Calculated properties

At the r²SCAN level, the (001) monoclinic CsAlSe₂ surface (C2/c, no. 15) (16.6 Å thick layer) shows a CBM depth below vacuum of 2.29 eV.
At the HSE12s level, triclinic MnAsSe₂S₂ (P1̄, no. 2) shows a magnetization M of 0.43 μB per atom.
According to HSE06, orthorhombic Pb₃S₂Se (Immm, no. 71) has a computed E_gap of 0.83 eV.
According to HSE06, the (010) surface of Cd2Hg2ZnS5 (Cm) (6.1 Å film) has an ionization potential of 6.32 eV.
According to mTASK, the (100) orthorhombic In₄GaAs₂Sb₃ surface (Imm2, no. 44) (8.9 Å thick layer) has an ionization potential of 4.68 eV.
According to r2SCAN+D3(BJ), ReO3-type calcium hexafluorozirconate has an average volume per atom of 19.3 Å³/atom.
According to PBEsol, the (101̄0) rhombohedral BaPdAg₂Ga₄ surface (R3̄m, no. 166) (5.1 Å thick layer) (remark: doubtful) has a D(E) averaged from about 0.2 eV below to about 0.2 eV above E_F of 0.448 states/eV per atom.
At the HSE06 level, cubic Mn₂CoAl (F4̄3m, no. 216) shows a formation enthalpy of -0.08 eV atom⁻¹.
According to HSE06, the (100) tetragonal SrFeB surface (P4/nmm, no. 129) (7.4 Å thick layer) (remark: doubtful: it includes the strain energy of another functional's geometry) has a surface energy of 1.20 J/m2.
According to TM, a Zn_Ge center in monoclinic yttrium oxyorthogermanate (Y₂GeO₅) (C2/c, no. 15) (substituted fraction x = 1/4) has a computed width of the largest electronic gap close to E_F of 3.099 eV and a computed HOMO-LUMO energy gap ΔE_HL of 0.624 eV.
According to r2SCAN+D3(BJ), an As_Se center (next to 1 Mo and 2 Nb) in monoclinic NbMo₃S₆Se₂ (Pm, no. 6) (substituted fraction x = 1/4) has a D(E) averaged from about 0.4 eV below to about 0.4 eV above E_F of 0.289 states/eV per atom.
At the rVV10 level, the (100) orthorhombic Ag₃PSe₄ surface (Pmn2₁, no. 31) (7.8 Å thick layer) shows a computed min. direct gap of 1.371 eV.
At the OFR2 level, Cs2ZnSnTe4 (I-42m) shows an electron effective mass of 0.46 m_e.
According to MACE-MPA-0 (machine-learned potential), monoclinic Ti₂Mo₂Se₇Te (Pm, no. 6) (remark: doubtful: it includes the strain energy of another functional's geometry) has a formation enthalpy of -0.74 eV atom⁻¹.
According to B1WC, a neutral H interstitial in CsCl2 (I4/mmm) (30-atom cell) (remark: doubtful: differences from other cells or methods may come from unequal k-meshes, smearings or other settings) has a largest on-site spin moment of 0.373 Bohr magnetons.
At the HSE06 level, the (110) tetragonal TiNbPdZn surface (P4mm, no. 99) (4.0 Å thick layer) (remark: doubtful) shows a D(E) averaged from about 0.2 eV below to about 0.2 eV above E_F of 0.656 states/eV per atom.
According to vdW-DF2, the (101̄0) hexagonal Ca₃AuIn₃Ge₂ surface (P6̄2m, no. 189) (19.0 Å thick layer) has a workfunction of 3.50 eV.
At the SCAN+rVV10 level, a La_Zr center (next to 6 S) in trigonal Hf₃Zr₂S₆Se₄ (P3m1, no. 156) (substituted fraction x = 1/6) (remark: doubtful: it includes the strain energy of another functional's geometry) shows a ΔE_sub of 0.90 eV.
At the r²SCAN level, TiRh2Si (I4/mmm) shows a D(E) averaged from about 0.4 eV below to about 0.4 eV above E_F of 0.467 states/eV per atom.
According to r²SCAN, a neutral Cd_Zn center (site 1 of 3) in monoclinic Cd₄HgZn₃Se₈ (Cm, no. 8) (32-site supercell, all Δμ = 0 relative to the elemental phases) has a defect formation enthalpy ΔH_f of 0.15 eV.
At the PBEsol level, monoclinic La₃AgO₆ (P2/m, no. 10) shows an average volume per atom of 15.1 Å³/atom.
At the PET-OMat-S (machine-learned potential) level, the (001) monoclinic NiAu₂Sn₄ surface (C2/m, no. 12) (17.3 Å thick layer) shows a surface energy of 0.72 J/m2.
At the HSE12 level, a two-dimensional crystal of orthorhombic WSTe (Pmma, no. 51) (1L) shows a computed min. direct gap of 1.990 eV.
At the r2SCAN+D3(BJ) level, orthorhombic SrInGaS₄ (I222, no. 23) shows a strong-absorption onset (α = 10 μm⁻¹) of 3.710 eV, a power reflection coefficient at 589 nm of 17.41 %, a refractive index at a wavelength of 589 nm of 2.432, an extinction coefficient at 589 nm of 0.000, a refractive index at a wavelength of 193 nm of 2.564 and an extinction coefficient at 193 nm of 1.895.
At the PBEsol level, tetragonal La₁₀Sn₄O₃ (I4/mmm, no. 139) shows a D(E) averaged from about 0.4 eV below to about 0.4 eV above E_F of 0.866 states/eV per atom.
At the r²SCAN level, an As_Se center (8-fold site) in tetragonal zirconium diselenide (ZrSe₂) (P4/nmm, no. 129) (substituted fraction x = 1/16) shows a ΔE_sub of 1.22 eV.
At the r²SCAN level, a Zr_Hf center in AlB2-type hafnium diboride (P6/mmm, no. 191) (substituted fraction x = 1/8) shows a D(E) averaged from about 0.4 eV below to about 0.4 eV above E_F of 0.095 states/eV per atom.
At the r²SCAN level, a Hg_Zn center (next to 4 Ir and 6 Zn) in monoclinic LaIr₄Zn₈ (C2/m, no. 12) (substituted fraction x = 1/16) shows a lattice constant a of 10.27 Å, a lattice parameter b of 8.747 Å, a c-axis lattice parameter of 5.600 Å, a ⟨d⟩ from the doped site to its 10 NNs of 2.828 Å and a relative change in mean atomic volume of 2.001 %.
At the MS-PBEl level, rhombohedral Nb₂AuC (R3̄m, no. 166) shows a D(E) averaged from about 0.4 eV below to about 0.4 eV above E_F of 0.498 states/eV per atom.
At the HSE06 level, the (110) surface of SrCaAg2 (P4/mmm) (5.3 Å film) shows a computed E_gap of 0.00 eV.
According to PBEsol, a neutral As vacancy (next to 2 Ni, 2 Pd and 3 Zr) in Zr3PdNi3As4 (Pm) (33-atom cell) has a D(E) averaged from about 0.4 eV below to about 0.4 eV above E_F of 0.492 states/eV per atom.
At the PBEsol level, LaScAl4 (F-43m) shows a D(E) averaged from about 0.4 eV below to about 0.4 eV above E_F of 0.612 states/eV per atom, a Hill shear modulus of 44.04 GPa, a modulus of elasticity (Hill average) of 111.3 GPa, a second-order elastic constant C11 of 141.4 GPa, a second-order elastic constant C12 of 46.76 GPa and a second-order elastic constant C44 of 41.97 GPa.